Crystal, System, Functional, Remark, Specific resistance added to the clean boundary's [fΩ m²], Specific resistance [fΩ m²], Mean electron reflection probability [%], Landauer conductance per area [×10¹⁵ S/m²]
Zn impurity in a Σ3 [1-10](112) symmetric tilt boundary of FCC Rh, "substitutional at Rh site, 2.83 solute atoms/nm²", PBEsol + Landauer transport, the same calculation in r2SCAN missed its lab check on pure metals' clean boundaries; may not be converged, 0.109, 0.494, 53.2, 1.077
Ti at the Σ3 (111)[1-10] symmetric tilt grain boundary in bcc W, "substitutional at W site, 1.44 solute atoms/nm²", PBEsol+SOC + Landauer transport, the same calculation in r2SCAN missed its lab check on pure metals' clean boundaries; the solute hardly binds there; the solute's site lies off the boundary plane; the functionals differ widely on the added resistance; may not be converged, 0.020, 1.47, 53.7, 0.3660
substitutional Mn on the Si sublattice at the Σ9 (221)[1-10] symmetric tilt boundary in fluorite CoSi2, with 2.36 solute atoms per square nanometre, LDA + Landauer transport, the same calculation in r2SCAN missed its lab check on pure metals' clean boundaries; what a magnetic solute adds depends strongly on the functional; may not be converged, 0.78, 2.66, 68.6, 0.2581
O impurity in a Σ5(001) twist boundary of FCC Al, "interstitial solute, areal density 1.25 nm⁻²", LAK + Landauer transport, the same calculation in r2SCAN missed its lab check on pure metals' clean boundaries; the solute changed the boundary's structure; may not be converged, 0.040, 0.342, 33.0, 0.9641
Zn substituting for Cu at the (112)[1-10] symmetric tilt grain boundary in θ-CuAl2, 1.21 solute atoms per nm², r2SCAN + Landauer transport, this method missed its lab check on pure metals' clean boundaries; may include another fault beside the boundary; a lower structure may exist; may not be converged, 0.002, 0.590, 37.0, 0.6268
fcc Cu Σ27 (115)[1-10] STGB with Si, "substitutional at Cu site, 3.01 solute atoms/nm²", LAK + Landauer transport, the same calculation in r2SCAN missed its lab check on pure metals' clean boundaries; may depend on the cell's size; may not be converged; the boundary changed form in its last relaxation, 0.166, 0.291, 24.7, 0.8487
Σ3 (111)[1-10] symmetric tilt grain boundary of CsCl-structured NiAl with substitutional Ag on Al sites, with 1.76 solute atoms per square nanometre, PBEsol + Landauer transport, the same calculation in r2SCAN missed its lab check on pure metals' clean boundaries; may not be converged, 0.074, 0.753, 45.0, 0.5970
Zn at the (21-31) twin boundary in hcp Ru, "substituting for Ru, 3.21 solute atoms per nm²", PBEsol + Landauer transport, the same calculation in r2SCAN missed its lab check on pure metals' clean boundaries; may not be converged, 0.111, 0.878, 57.0, 0.6486
fcc Ir Σ7(321)[-111] symmetric tilt GB with H solute, "interstitial solute, areal density 1.21 nm⁻²", r2SCAN + Landauer transport, this method missed its lab check on pure metals' clean boundaries; may not be converged, -0.031, 0.724, 59.2, 0.8174
Ru on the Si sublattice at the (131) twin in C54 TiSi2, "2.74 solute atoms per square nanometre, a-axis shortest, c-axis longest", PBEsol + Landauer transport, the same calculation in r2SCAN missed its lab check on pure metals' clean boundaries; the solute changed the boundary's structure; may not be converged, 0.060, 1.98, 55.3, 0.2789
Co substituting for Ni at the (101) twin boundary in MnP-type NiSi, 1.98 solute atoms per nm², PBEsol + Landauer transport, the same calculation in r2SCAN missed its lab check on pure metals' clean boundaries; a lower structure may exist; the solute hardly binds there; the solute's site lies off the boundary plane; may not be converged, 0.29, 1.90, 54.5, 0.2872
ruthenium at the symmetric [-111] tilt boundary Σ7 (321) of bcc molybdenum, "substitutional at Mo site, 1.08 solute atoms/nm²", LAK + Landauer transport, the same calculation in r2SCAN missed its lab check on pure metals' clean boundaries; may not be converged, 0.014, 0.816, 48.3, 0.5922
P substituting for Al at the Σ7 (321)[-111] symmetric tilt grain boundary in CsCl-type RuAl, 3.0 solute atoms per nm², r2SCAN + Landauer transport, this method missed its lab check on pure metals' clean boundaries; may not be converged, -0.090, 1.03, 58.4, 0.5691
W substituting for Al at the Σ3 (112)[1-10] symmetric tilt grain boundary in L12 Al3Sc, 0.61 solute atoms per nm², PBEsol + Landauer transport, the same calculation in r2SCAN missed its lab check on pure metals' clean boundaries; may not be converged, -0.040, 1.70, 48.9, 0.2880